First-principles data

Be and Si co-doped wurtzite AlN (4.17% and 4.17% of cation sites, respectively) (fully relaxed, single Al44Be2Si2N48 SQS) was studied in GGA-PBEsol (remark: the same calculation in r2SCAN+rVV10 missed its lab check), where its electromechanical coupling factor kt² equals 7.1 %.
wurtzite Al0.67Sc0.33N with Ca on 2.08% of the cation sites and Si on 2.08% of the cation sites (stress-free, one quasi-random Al30Sc16SiCaN48 cell) was studied in r²SCAN (remark: the same calculation in r2SCAN+rVV10 missed its lab check), where its electromechanical coupling factor kt² equals 19.6 %.
Within r²SCAN, Al0.67Sc0.33N (wurtzite), Y content 8.33% of cation sites ((0001) film, εxx = εyy = +3%, single SQS cell (Al28Sc16Y4N48)) (remark: the same calculation in r2SCAN+rVV10 missed its lab check; functionals disagree widely) is found to have an electromechanical coupling factor kt² of 38.1 %.
Within r²SCAN, AlN (wurtzite), Sc content 33.3% of cation sites ((0001) film, εxx = εyy = +1%, single SQS cell (Al32Sc16N48)) (remark: the same calculation in r2SCAN+rVV10 missed its lab check) is found to have an electromechanical coupling factor kt² of 25.3 %.
Within DFT-LDA, wurtzite AlN with Ca on 16.7% of the cation sites and Sn on 16.7% of the cation sites (stress-free, one quasi-random Al32Ca8Sn8N48 cell) (remark: the same calculation in r2SCAN+rVV10 missed its lab check) is found to have an electromechanical coupling factor kt² of 7.9 %.
Ca and Hf co-doped wurtzite GaN (4.17% and 4.17% of cation sites, respectively) (fully relaxed, single Ga44Ca2Hf2N48 SQS) was studied in HSE (remark: not checked against measurements), where its electromechanical coupling factor kt² equals 2.8 %.
AlN (wurtzite), Sc content 8.33% of cation sites ((0001) film, εxx = εyy = -3%, single SQS cell (Al44Sc4N48)) was studied in r2SCAN+rVV10 (remark: this method missed its lab check), where its electromechanical coupling factor kt² equals 3.5 %.
Zn and Sn co-doped wurtzite GaN (4.17% and 4.17% of cation sites, respectively) (fully relaxed, single Ga44Zn2Sn2N48 SQS) was studied in r²SCAN (remark: not checked against measurements), where its electromechanical coupling factor kt² equals 1.6 %.